In4SSe (C2/m), +1% biaxial strain in the (001) plane by r2SCAN meta-GGA -> longest distance from Se to its first shell of neighbours 2.952 Å, strain normal to the (001) plane -1.240 %
Cs<sub>4</sub>Na<sub>2</sub>Li<sub>2</sub>TeSe<sub>3</sub> (#42) by HSE06 hybrid DFT -> longest distance from Se to its first shell of neighbours 2.908 Å
Ca<sub>6</sub>Se<sub>3</sub>O<sub>2</sub> (#12), under biaxial strain of +1% in the (001) plane by r2SCAN meta-GGA -> longest distance from Se to its first shell of neighbours 2.929 Å, strain normal to the (001) plane -0.545 %
Zn<sub>2</sub>SnTe<sub>2</sub>Se<sub>2</sub> (#3), at p = 6 GPa by r2SCAN meta-GGA -> longest distance from Se to its first shell of neighbours 2.543 Å, change in volume -11.31 %
CdZn<sub>4</sub>Se<sub>4</sub>Te (#44), at p = 1 GPa by HSE06 hybrid DFT -> longest distance from Se to its first shell of neighbours 2.628 Å, change in volume -1.691 %
MoSSe (#8), under biaxial strain of +0.75% in the (100) plane by r2SCAN+D3(BJ) -> longest distance from Se to its first shell of neighbours 2.536 Å, strain normal to the (100) plane -0.430 %
MgCdZn<sub>2</sub>Se<sub>2</sub>S<sub>2</sub> (#5), under biaxial strain of -0.75% in the (001) plane by HSE06 hybrid DFT -> longest distance from Se to its first shell of neighbours 2.621 Å, strain normal to the (001) plane 0.813 %
BSeCl (Amm2), +2% uniaxial strain along [010] by HSE06+D3 -> longest distance from Se to its first shell of neighbours 1.961 Å, mean transverse strain -0.062 %